Y2InAs2 (space group P4/nmm) was studied in r2SCAN meta-GGA, where its energy liberated by reaction with solid Al equals 0.00 eV per Al atom and its weight gain in the first step of aluminum uptake equals 0.0 %. the P4_2/nmc HfO2(101)/Fd-3m Ge(111) interface, fit 2 was studied in r²SCAN+rVV10 with HSE06 band edges, where its valence band discontinuity ΔE_v (positive if higher in HfO2) equals -4.17 eV and its conduction band discontinuity ΔE_c (positive if higher in HfO2) equals 1.47 eV. In experiments on the interface of Ge with HfO2, the valence band offset is 3 eV (Ge's edge is the higher, film, oxide grown by MOCVD, internal photoemission) and the conduction band offset is 2.2 eV (HfO2's edge is the higher, MBE film on nitridated Ge, internal photoemission). a film of Pm-3m RuAl(100) on F-43m GaN(110), fit 2 was studied in r²SCAN+rVV10 with HSE06 band edges (remark: this method failed a lab check: a barrier's change between two metals on one substrate), where its barrier height Φ_Bn equals 0.944 eV and its barrier height Φ_Bp equals 2.06 eV. the Fm-3m Na2Te(111)/Cmce P(010) interface was studied in r²SCAN+rVV10, where its work of separation W_sep equals 0.395 J m⁻², its shortest interfacial contact distance equals 2.98 Å and its interface dipole potential equals -0.777 eV.